Relaxed structures from a DFT study of P on N's site at the threading screw (c-type) dislocation in AlN (P63mc)

They can include metastable forms and reference structures, such as a clean host or a free molecule. Learned potentials proposed many of the starting structures, and made any amorphous part.

The defect in the dipole's cell (Al336N335P, charge -1, net moment 1 μB), relaxed in r2SCAN:
672
Lattice="17.0646 -18.8737 2.4891 20.2065 18.8737 -2.4891 0 0 9.9566" pbc="T T T"
N 26.654 11.68 -1.415
N 17.388 11.679 -1.306
N 15.85 14.354 -1.261
N 20.475 11.689 -1.188
N 23.566 11.691 -1.228
N 18.933 14.399 -1.058
Al 14.234 9.901 -1.013
N 22.028 14.399 -1.024
Al 26.676 9.874 -0.879
Al 15.8 7.23 -0.823
Al 25.118 7.183 -0.769
Al 17.357 9.887 -0.753
Al 15.804 12.554 -0.794
N 20.476 17.103 -0.755
Al 18.901 7.191 -0.652
Al 23.569 9.883 -0.692
Al 25.131 12.574 -0.667
Al 17.341 4.509 -0.567
Al 23.565 4.489 -0.562
Al 22.01 7.187 -0.635
Al 20.462 9.884 -0.647
Al 18.915 12.579 -0.595
Al 22.023 12.579 -0.557
Al 20.447 4.497 -0.49
Al 17.36 15.263 -0.446
Al 20.473 15.272 -0.352
N 34.384 1.812 -0.205
N 4.917 4.511 -0.098
Al 26.514 -0.919 0.141
Al 1.812 0.886 0.118
Al 4.907 0.887 0.106
N 7.981 4.626 0.101
Al 14.103 -0.919 0.19
Al 35.968 0.885 0.183
N 31.214 1.872 0.169
N 9.335 2.088 0.18
N 32.843 4.522 0.229
Al 7.947 0.933 0.259
Al 32.8 0.904 0.36
N 9.597 7.221 0.402
Al 15.76 -3.58 0.483
Al 6.458 3.604 0.489
N 11.158 9.91 0.545
N 11.069 -4.506 0.601
N 11.157 4.519 0.589
N 29.792 -4.511 0.69
Al 29.549 -1.287 0.695
Al 11.063 1.511 0.675
N 29.708 4.521 0.659
Al 12.663 -3.529 0.821
Al 7.98 6.363 0.809
N 12.708 7.219 0.762
Al 26.598 -6.341 0.879
Al 28.084 -3.761 0.888
Al 31.316 3.578 0.947
Al 9.449 3.786 0.887
N 28.184 7.2 0.861
N 14.262 9.911 0.89
N 12.868 1.974 1.033
N 26.637 9.88 1.022
N 7.989 -4.487 1.063
N 28.027 1.895 1.087
N 26.585 4.536 1.075
N 14.275 4.565 1.093
N 15.814 7.219 1.078
N 25.072 7.202 1.129
N 17.371 9.895 1.145
N 15.836 12.583 1.1
Al 11.134 -6.291 1.179
N 9.573 -1.734 1.233
Al 11.117 6.321 1.168
N 18.899 7.184 1.248
N 23.546 9.899 1.209
N 25.103 12.597 1.236
Al 9.575 -8.999 1.316
Al 29.744 -6.281 1.284
N 31.365 -1.849 1.291
N 17.336 4.48 1.333
N 23.52 4.487 1.339
Al 29.775 6.288 1.268
N 21.989 7.188 1.265
Al 12.673 9.016 1.322
N 20.458 9.893 1.253
N 18.928 12.599 1.304
N 22.014 12.6 1.343
N 4.918 -4.478 1.36
N 20.429 4.477 1.411
N 17.398 15.298 1.447
Al 9.573 -3.618 1.517
N 6.444 -1.774 1.541
N 25.026 1.795 1.488
Al 28.173 3.667 1.519
Al 28.224 8.979 1.46
Al 14.23 11.704 1.492
N 20.481 15.301 1.546
Al 8.025 -6.305 1.554
Al 29.506 0.935 1.575
N 15.756 1.755 1.568
N 18.86 1.774 1.646
N 21.959 1.776 1.633
Al 12.699 3.694 1.556
Al 26.651 6.314 1.615
Al 14.233 6.356 1.575
Al 15.789 9.015 1.629
Al 31.319 -3.622 1.696
N 3.37 -1.771 1.692
N 34.424 -1.766 1.71
Al 25.108 8.985 1.711
Al 26.662 11.648 1.669
Al 17.331 6.302 1.808
Al 23.55 6.295 1.835
Al 18.901 8.986 1.804
Al 22.007 8.986 1.832
Al 17.36 11.679 1.771
Al 15.817 14.352 1.796
Al 6.482 -3.61 1.928
N 20.389 -0.921 1.944
N 23.468 -0.922 1.942
Al 15.764 3.613 1.906
Al 25.093 3.619 1.897
Al 20.443 6.292 1.898
Al 20.464 11.68 1.889
Al 23.568 11.68 1.851
N 17.281 -0.927 1.972
N 26.475 -0.889 2.006
N 1.807 0.925 2.018
N 4.91 0.933 2.012
Al 18.922 14.372 2.022
Al 3.376 -3.602 2.097
N 14.079 -0.973 2.109
N 7.953 0.947 2.124
Al 26.559 0.947 2.11
N 35.958 0.928 2.078
Al 18.875 3.604 2.055
Al 21.986 3.603 2.052
Al 22.026 14.374 2.054
N 18.856 -3.612 2.238
N 21.968 -3.614 2.241
Al 7.891 -0.88 2.235
Al 10.673 -0.703 2.211
Al 14.127 0.952 2.18
N 18.871 -14.375 2.349
Al 32.781 -0.953 2.345
Al 17.303 0.914 2.318
Al 20.414 0.913 2.333
Al 23.515 0.918 2.29
N 32.787 0.939 2.255
Al 20.482 17.069 2.317
N 20.42 -6.297 2.422
N 15.743 -3.617 2.378
N 25.085 -3.615 2.372
Al 1.818 -0.909 2.406
Al 4.908 -0.909 2.354
Al 35.974 -0.912 2.425
N 10.978 1.014 2.441
N 6.476 3.628 2.395
N 15.75 -14.377 2.451
N 17.314 -11.69 2.524
N 20.425 -11.678 2.49
N 18.869 -8.991 2.517
N 21.976 -8.976 2.546
N 17.311 -6.301 2.482
N 23.537 -6.3 2.514
N 23.521 -11.64 2.606
N 15.764 -9.005 2.633
Al 18.846 -1.78 2.639
Al 21.94 -1.779 2.634
N 14.203 -11.678 2.702
N 25.097 -8.987 2.729
N 14.206 -6.341 2.687
N 12.634 -3.68 2.726
Al 15.727 -1.767 2.714
Al 25 -1.768 2.699
Al 28.043 -1.77 2.743
Al 3.358 1.784 2.695
N 9.553 3.709 2.746
N 8.025 6.338 2.709
N 26.644 -6.315 2.779
N 28.184 -3.682 2.753
Al 6.44 1.792 2.786
Al 34.385 1.754 2.846
N 31.295 3.654 2.844
Al 17.32 -15.296 2.902
Al 20.425 -15.292 2.871
N 12.645 -8.994 2.887
Al 20.417 -4.477 2.888
Al 18.875 -12.597 3.044
N 11.084 -11.676 2.999
Al 17.318 -4.48 2.953
Al 23.523 -4.475 2.959
Al 4.908 4.49 2.977
Al 14.209 -15.3 3.076
Al 15.772 -12.601 3.15
Al 21.97 -12.581 3.085
Al 17.33 -9.902 3.147
Al 20.424 -9.885 3.106
Al 18.875 -7.185 3.061
Al 21.971 -7.171 3.083
N 11.087 -6.305 3.08
Al 9.493 1.864 3.051
N 11.158 6.294 3.068
Al 23.513 -9.861 3.22
N 9.538 -8.991 3.215
Al 15.786 -7.209 3.19
N 29.792 -6.255 3.188
Al 14.238 -4.541 3.17
Al 26.61 -4.493 3.243
Al 7.977 4.536 3.232
N 29.738 6.296 3.168
N 12.711 8.992 3.222
Al 14.229 -9.898 3.33
Al 25.068 -7.184 3.265
Al 12.721 -1.959 3.315
Al 31.297 1.858 3.343
Al 32.884 4.5 3.291
Al 12.673 -12.589 3.396
N 9.432 -3.723 3.386
N 29.607 1.175 3.379
N 28.098 3.699 3.406
N 28.195 8.984 3.36
N 14.273 11.696 3.39
Al 26.635 -9.858 3.472
Al 12.68 -7.208 3.477
N 7.965 -6.329 3.455
N 12.665 3.536 3.454
N 14.246 6.285 3.469
N 26.613 6.32 3.517
Al 9.566 7.212 3.473
N 15.81 8.989 3.527
Al 11.125 -9.901 3.624
Al 28.191 -7.159 3.583
N 31.402 -3.557 3.596
N 25.088 8.991 3.611
Al 11.126 9.916 3.623
N 26.646 11.667 3.569
Al 11.104 -4.52 3.668
Al 11.074 4.514 3.687
Al 29.758 4.493 3.731
N 17.344 6.276 3.707
N 23.532 6.284 3.737
N 18.914 8.976 3.703
N 22.004 8.984 3.733
N 17.389 11.676 3.667
N 15.879 14.373 3.685
Al 9.572 -7.215 3.838
Al 29.74 -4.452 3.774
N 6.443 -3.574 3.838
N 10.966 -1.361 3.804
N 15.778 3.57 3.797
N 25.056 3.594 3.805
N 20.443 6.276 3.798
N 20.475 11.687 3.79
N 23.564 11.695 3.752
Al 12.662 7.21 3.85
Al 28.219 7.188 3.936
N 18.95 14.39 3.923
N 3.36 -3.571 3.996
N 26.525 0.903 3.986
N 18.875 3.578 3.954
N 21.971 3.579 3.952
Al 14.228 9.904 3.968
N 22.038 14.399 3.954
N 7.914 -0.862 4.081
N 14.115 0.871 4.094
Al 28.069 1.938 4.074
Al 14.194 4.5 4.147
Al 26.669 9.868 4.105
Al 7.978 -4.597 4.18
Al 9.294 -2.055 4.209
N 17.294 0.88 4.211
N 20.405 0.884 4.232
N 23.496 0.887 4.192
Al 26.626 4.551 4.187
Al 15.775 7.202 4.154
Al 25.098 7.204 4.214
Al 17.35 9.88 4.222
Al 15.814 12.566 4.171
N 20.525 17.103 4.218
N 1.823 -0.875 4.303
N 4.898 -0.873 4.253
N 32.902 -0.874 4.256
N 36.008 -0.87 4.314
Al 12.451 1.774 4.252
Al 18.887 7.188 4.324
Al 21.997 7.192 4.345
Al 20.457 9.883 4.331
Al 23.562 9.89 4.288
Al 25.131 12.577 4.312
Al 4.918 -4.505 4.439
Al 17.309 4.5 4.408
Al 23.536 4.505 4.42
Al 18.918 12.573 4.385
Al 22.023 12.581 4.422
N 18.865 -1.812 4.537
N 21.951 -1.813 4.533
Al 20.429 4.499 4.489
Al 17.392 15.269 4.524
Al 31.444 -1.907 4.649
N 15.791 -1.824 4.609
N 25.023 -1.814 4.594
N 27.984 -1.804 4.626
N 3.386 1.812 4.595
Al 15.698 1.809 4.588
Al 25.066 1.834 4.6
Al 20.489 15.273 4.622
Al 6.447 -1.807 4.679
Al 34.45 -1.807 4.746
N 6.524 1.815 4.687
Al 18.851 1.812 4.716
Al 21.966 1.813 4.713
N 34.419 1.809 4.749
N 17.317 -15.265 4.802
N 20.43 -15.26 4.772
N 20.425 -4.502 4.788
Al 3.369 -1.807 4.776
N 18.877 -12.58 4.944
N 17.32 -4.511 4.852
N 23.547 -4.502 4.862
N 9.703 1.866 4.909
N 4.939 4.502 4.88
N 14.197 -15.271 4.973
N 15.761 -12.584 5.05
N 21.987 -12.566 4.987
N 17.326 -9.902 5.047
N 20.433 -9.883 5.007
N 18.876 -7.198 4.962
N 21.988 -7.185 4.984
Al 17.331 -0.879 5.045
Al 20.412 -0.879 5.025
Al 23.488 -0.871 5.032
Al 26.518 -0.815 5.035
N 23.542 -9.868 5.119
N 15.783 -7.235 5.089
N 14.262 -4.621 5.066
N 26.679 -4.496 5.14
N 12.911 -2.08 5.147
Al 1.826 0.887 5.095
Al 4.942 0.884 5.095
N 8.058 4.524 5.122
Al 17.313 -17.095 5.214
N 14.209 -9.891 5.23
N 25.106 -7.191 5.161
Al 14.299 -0.923 5.218
Al 8.134 0.928 5.188
Al 35.99 0.884 5.154
N 31.392 1.922 5.21
N 32.871 4.543 5.191
N 12.652 -12.563 5.292
Al 18.878 -3.579 5.317
Al 21.978 -3.578 5.317
P 29.406 -1.23 5.335
Al 18.874 -14.396 5.427
N 26.671 -9.871 5.371
N 12.65 -7.214 5.379
Al 15.785 -3.596 5.444
Al 32.902 0.888 5.351
N 9.609 7.206 5.37
Al 15.767 -14.405 5.526
N 11.094 -9.896 5.524
N 28.241 -7.176 5.481
Al 20.427 -6.276 5.501
Al 25.08 -3.568 5.462
Al 6.48 3.586 5.483
N 11.157 9.895 5.522
Al 17.329 -11.703 5.602
Al 20.424 -11.686 5.567
Al 18.879 -8.988 5.594
Al 21.973 -8.971 5.627
Al 17.334 -6.29 5.557
Al 23.531 -6.272 5.596
N 11.091 -4.511 5.566
N 11.177 4.514 5.58
N 29.731 4.501 5.633
Al 23.513 -11.661 5.694
Al 15.791 -9.012 5.714
N 9.543 -7.207 5.739
N 29.829 -4.453 5.672
Al 11.188 -1.495 5.652
N 12.705 7.204 5.747
Al 14.23 -11.692 5.779
Al 25.08 -8.973 5.807
Al 14.266 -6.354 5.781
Al 26.636 -6.273 5.845
Al 29.76 1.156 5.794
Al 9.581 3.54 5.807
Al 8.019 6.305 5.78
N 28.189 7.198 5.837
Al 12.798 -3.776 5.856
Al 28.183 -3.524 5.857
N 28.059 1.883 5.94
Al 31.376 3.646 5.941
N 14.265 9.892 5.866
Al 12.678 -9.006 5.966
N 9.384 -1.964 6.02
N 14.263 4.496 6.029
N 26.65 9.896 6.004
Al 11.123 -11.695 6.081
Al 11.133 -6.311 6.145
N 7.978 -4.555 6.083
N 26.615 4.519 6.087
N 15.809 7.195 6.05
N 25.084 7.199 6.114
N 17.38 9.869 6.12
N 15.871 12.526 6.068
N 12.678 1.747 6.194
Al 11.114 6.299 6.157
Al 29.777 6.28 6.24
N 18.904 7.176 6.225
N 21.997 7.182 6.246
N 20.464 9.888 6.232
N 23.554 9.9 6.188
N 25.117 12.606 6.211
Al 9.577 -9.004 6.293
Al 29.744 -6.244 6.265
N 4.92 -4.472 6.338
N 17.338 4.481 6.311
N 23.538 4.471 6.321
Al 12.675 9.002 6.299
N 18.937 12.589 6.285
N 22.023 12.6 6.322
N 20.439 4.473 6.39
Al 28.231 8.981 6.438
N 17.414 15.29 6.43
Al 9.553 -3.682 6.542
N 25.1 1.743 6.504
N 15.805 1.782 6.492
Al 12.678 3.629 6.485
Al 28.207 3.613 6.508
Al 14.228 6.311 6.528
Al 14.243 11.684 6.46
N 20.495 15.3 6.522
Al 8.02 -6.346 6.558
N 31.687 -1.76 6.581
N 34.57 -1.77 6.648
N 6.498 -1.745 6.575
N 18.882 1.775 6.617
N 21.984 1.769 6.615
Al 26.665 6.307 6.603
Al 15.789 8.996 6.601
Al 26.687 11.678 6.646
Al 31.396 -3.615 6.727
N 3.398 -1.767 6.677
Al 25.119 8.989 6.691
Al 17.335 6.3 6.786
Al 23.561 6.287 6.815
Al 18.909 8.975 6.783
Al 22.015 8.983 6.81
Al 17.38 11.646 6.751
Al 23.581 11.684 6.829
Al 15.884 14.262 6.801
Al 6.491 -3.605 6.907
N 17.329 -0.926 6.95
N 20.423 -0.923 6.924
N 23.53 -0.935 6.927
Al 15.772 3.617 6.883
Al 25.117 3.591 6.883
Al 20.45 6.288 6.877
Al 20.475 11.676 6.868
N 26.7 -1.005 6.96
N 1.835 0.928 6.997
N 4.955 0.935 6.99
Al 18.884 3.604 7.03
Al 21.998 3.597 7.033
Al 18.94 14.366 6.998
Al 22.041 14.375 7.031
N 17.33 -17.062 7.114
Al 3.385 -3.599 7.079
N 14.294 -0.934 7.082
Al 26.713 0.89 7.097
N 35.999 0.933 7.061
N 8.161 0.982 7.109
N 18.872 -3.613 7.217
N 21.981 -3.618 7.217
Al 8.129 -0.944 7.179
Al 11.565 0.732 7.174
Al 14.353 0.893 7.191
N 32.917 0.944 7.239
N 18.882 -14.377 7.327
Al 4.953 -0.906 7.337
Al 17.343 0.915 7.292
Al 20.436 0.912 7.312
Al 23.551 0.905 7.274
Al 20.505 17.064 7.304
N 15.761 -14.376 7.427
N 20.426 -6.301 7.401
N 15.766 -3.62 7.35
N 25.096 -3.634 7.356
N 11.277 -0.986 7.408
Al 1.853 -0.906 7.387
Al 33.115 -0.89 7.414
Al 36.061 -0.907 7.411
Al 30.317 -0.729 7.379
N 6.497 3.623 7.379
N 17.32 -11.69 7.502
N 20.434 -11.684 7.469
N 18.874 -8.995 7.495
N 21.983 -8.987 7.526
N 17.319 -6.306 7.458
N 23.54 -6.305 7.495
N 23.544 -11.673 7.589
N 15.768 -9.002 7.614
Al 18.878 -1.781 7.622
Al 21.977 -1.784 7.612
N 14.211 -11.671 7.679
N 25.099 -9.001 7.703
N 14.221 -6.329 7.681
N 26.649 -6.345 7.733
N 12.693 -3.695 7.714
N 28.211 -3.737 7.738
Al 15.803 -1.784 7.736
Al 25.103 -1.776 7.664
N 29.827 1.012 7.717
Al 3.386 1.786 7.669
Al 6.512 1.774 7.721
N 9.609 3.691 7.712
N 8.037 6.345 7.672
Al 20.438 -15.293 7.848
N 31.327 3.668 7.822
Al 17.33 -15.296 7.879
N 12.647 -8.99 7.866
Al 17.332 -4.487 7.928
Al 20.427 -4.48 7.867
Al 23.528 -4.478 7.946
Al 34.446 1.79 7.852
Al 14.225 -15.298 8.044
Al 18.881 -12.598 8.022
N 11.089 -11.676 7.982
Al 18.88 -7.188 8.04
N 11.092 -6.281 8.046
Al 12.753 -1.849 8.012
Al 4.92 4.483 7.959
Al 15.778 -12.599 8.126
Al 21.981 -12.592 8.067
Al 17.334 -9.902 8.127
Al 20.428 -9.89 8.085
Al 21.975 -7.18 8.062
N 11.162 6.312 8.059
N 29.739 6.28 8.14
Al 23.523 -9.883 8.195
N 9.543 -8.977 8.194
Al 15.795 -7.208 8.177
Al 25.071 -7.199 8.235
N 29.792 -6.293 8.165
Al 14.267 -4.526 8.198
Al 26.61 -4.539 8.198
Al 28.219 -1.988 8.242
Al 31.335 1.854 8.239
Al 8.005 4.548 8.161
N 12.714 8.997 8.2
Al 14.233 -9.892 8.31
Al 9.519 1.969 8.303
Al 32.902 4.507 8.29
N 28.199 8.977 8.337
Al 12.688 -12.576 8.375
Al 26.635 -9.875 8.447
N 9.585 -3.52 8.439
N 28.194 3.529 8.41
N 12.817 3.734 8.355
N 14.288 6.339 8.43
N 14.276 11.684 8.362
Al 12.683 -7.2 8.451
N 8.006 -6.273 8.453
N 26.644 6.274 8.497
Al 9.566 7.211 8.456
N 15.823 9.003 8.503
Al 11.126 -9.897 8.604
Al 28.189 -7.178 8.562
N 31.49 -3.777 8.568
Al 11.144 4.526 8.645
N 25.101 8.98 8.588
Al 11.124 9.9 8.601
Al 11.177 -4.502 8.665
Al 29.785 4.481 8.718
N 17.359 6.284 8.688
N 23.547 6.271 8.713
N 18.919 8.978 8.683
N 22.01 8.98 8.71
Al 9.589 -7.198 8.829
Al 29.783 -4.502 8.763
N 6.474 -3.56 8.798
N 11.278 1.38 8.777
N 15.81 3.583 8.793
N 25.089 3.558 8.776
N 20.453 6.275 8.776
Al 12.679 7.221 8.817
N 29.936 -1.549 8.861
N 18.897 3.577 8.93
N 21.99 3.574 8.931
Al 28.228 7.179 8.918
N 3.38 -3.571 8.977
N 26.672 0.813 8.994
N 14.331 0.873 9.039
Al 8.061 -4.489 9.137
N 8.138 -0.861 9.094
Al 28.349 1.724 9.132
Al 26.682 4.477 9.143
Al 14.275 4.604 9.145
N 4.956 -0.872 9.229
N 17.351 0.88 9.191
N 20.433 0.881 9.21
N 23.537 0.875 9.166
Al 12.953 2.065 9.177
Al 9.808 -1.763 9.251
N 1.845 -0.877 9.285
N 32.997 -0.876 9.268
N 36.032 -0.876 9.31
Al 4.949 -4.495 9.414
Al 31.585 -2.065 9.394
N 18.84 -1.811 9.521
N 21.939 -1.817 9.508
Al 25.145 1.794 9.547
Al 6.556 -1.801 9.593
N 15.71 -1.809 9.638
N 25.003 -1.837 9.553
N 3.362 1.814 9.569
N 6.448 1.831 9.617
Al 15.805 1.815 9.629
N 20.443 -15.259 9.748
Al 3.405 -1.806 9.748
Al 18.889 1.812 9.702
Al 21.999 1.807 9.689
N 17.33 -15.258 9.78
N 17.294 -4.502 9.831
N 20.412 -4.501 9.767
N 23.527 -4.511 9.845
Al 34.491 -1.819 9.779
N 14.218 -15.253 9.946
N 18.879 -12.576 9.922
N 18.865 -7.193 9.941
N 12.53 -1.856 9.871
N 15.765 -12.574 10.027
N 21.989 -12.573 9.966
N 17.319 -9.891 10.026
N 20.428 -9.884 9.986
N 21.977 -7.19 9.961
Al 17.294 -0.877 10.034
Al 20.401 -0.882 10.001
Al 23.485 -0.882 9.998
N 23.533 -9.879 10.093
N 15.758 -7.203 10.074
N 25.08 -7.231 10.135
N 26.596 -4.633 10.089
N 14.181 -4.518 10.088
N 27.86 -2.109 10.065
Al 17.342 -17.086 10.195
N 14.205 -9.884 10.209
N 12.659 -12.561 10.272
N 12.635 -7.203 10.348
Al 18.862 -3.578 10.294
Al 21.967 -3.579 10.296
Al 18.884 -14.393 10.405
N 26.665 -9.879 10.35
Al 25.075 -3.591 10.424
Al 15.781 -14.392 10.506
Al 20.427 -11.687 10.546
N 11.092 -9.895 10.502
N 28.226 -7.2 10.467
Al 17.322 -6.281 10.539
Al 20.42 -6.276 10.479
Al 17.33 -11.694 10.58
Al 18.875 -8.984 10.573
Al 21.97 -8.974 10.603
Al 23.522 -6.281 10.569
Al 23.516 -11.667 10.663
Al 15.781 -8.993 10.692
N 9.546 -7.199 10.725
Al 14.233 -11.684 10.76
Al 25.067 -8.994 10.785
Al 14.224 -6.299 10.752
Al 12.675 -8.995 10.943
Al 11.122 -11.696 11.056
N 17.315 -17.062 12.095
